Calculated properties

Compound; System; Theory; Remark; Result
(Ba, Ta) co-doped rutile TiO₂ with 1 Ba and 2 Ta on Ti sites in 16 formula units; energetically most favorable arrangement found, stress-free (P1), referred to the ideal rutile cell with a ≤ b; LDA; "not checked against measurements; the rutile cell is partly reconstructed; the rutile cell can't hold a distortion that may lower it; the cell is polar, so this may be a frozen ferroelectric's response; undoped rutile TiO2 comes out much too soft; includes local shifts around the defects"; ionic polarisation (point-charge model, formal valences) 18.5 μC/cm2
pristine monoclinic HfO₂(1̄11); "surface O atom (bonded to 2 Hf, and to Hf of the adsorbate; 0.1 Å above the adsorbate-free surface's top heavy atom) beside intact adsorbed Hf(NEtMe)4, adsorbate coverage of 0.76 per nm²"; r2SCAN on r2SCAN+rVV10 geometries; -; "atoms-in-molecules (AIM) charge on O in the ground state -1.31 e; q_Bader(O) with the core hole (hole charge included) -0.80 e"
the gas-phase oxidative addition RhCl(CO) + H2 → RhH2Cl(CO); -; PBE0-D3(BJ)//ωB97X-D3(BJ); the same calculation in ωB97M-V missed its lab check on transition metals' reaction enthalpies; enthalpy of reaction at 298 K -117.5 kJ/mol
ZrO₂ (amorphous); reaction Zr-O + H2O → Zr-OH + H-O of one molecule with one Zr-O bond, one bond chosen as representative, 2.05 Å long, coordination 7 O at the attacked Zr and 3 Zr at the leaving O, angles to the bond at that O 98° and 140°; r2SCAN+rVV10; "this method missed its lab check on reaction energies; a learned potential made the glass; other bonds change too; the search is unsure in glasses with a metal; the attacked bond doesn't fully break"; Δ_rE relative to the infinitely separated molecule and glass, negative if exoergic 0.10 eV
O-vacancy defect near the interface of an amorphous SiO₂ film on amorphous InGaZnO₄; 3.3 Å into the amorphous InGaZnO4 from interface 1, total charge +1, reaction: H in the O vacancy → the vacancy + H on a nearby anion; HISS + transition-state theory with a kT/h prefactor; "one path at one site in one model; the reactants have a lower arrangement; not checked against measurements"; "log10 of the ZPE-corrected forward rate constant in s⁻¹ at 125 °C -5.3; log10 of the ZPE-corrected forward rate constant in s⁻¹ at 400 °C 2.4"
rupture of the Si–N bond of Si(NHSiH₃)₂(OH)-NHSiH₃ (a model cluster for silicon nitride) by a water molecule with the aid of ethane-1,2-diamine in aqueous solution; associative attack at 1 molar etchant, with 3 more water molecules included explicitly; PBE0-D3(BJ)/SMD//B3LYP-D4; this method missed its lab check; G(product complex) − G(separated reactants) at 25 °C -11.4 kJ/mol
clean (110) facet of W; "WCl5 adsorbed on a full inhibitor layer of acetylacetone (enol) (bound by Hacac → C5H7O2* + ½ H2; 2.7 per nm²), less one molecule per cell,, in-plane cell area 1.48 nm²"; r2SCAN+rVV10; -; "d(Cl_ads–W_surf), shortest 2.46 Å; minimum distance between tungsten atoms of the molecule and surface tungsten atoms 2.65 Å; height of the precursor W atom above the topmost heavy atom of the undisturbed layer -1.1 Å; total Bader charge of the adsorbed molecule -1.78 e"
a-In–Ga–Zn–O with cation ratio In:Ga:Zn = 2:1:1; "In atom (neighbours O at 1.97, 2.04, 2.07 and 2.23 Å; nearest metal In at 3.16 Å; 2.47 Å from the defect) at an O vacancy (charge +2; the missing O was bonded to 2 In and 1 Zn; nearest metals In at 2.5 Å, In at 2.5 Å, Zn at 2.6 Å, Ga at 2.7 Å and Ga at 3.4 Å)"; r2SCAN; "such values missed their lab check, which had only other elements; a learned potential made the glass"; "¹¹⁵In quadrupolar coupling constant C_Q 467 MHz; η (EFG) 0.87"